r²SCAN gives indium oxyfluoride (InOF) [No. 216] a formation energy from the elements of -2.18 eV per atom.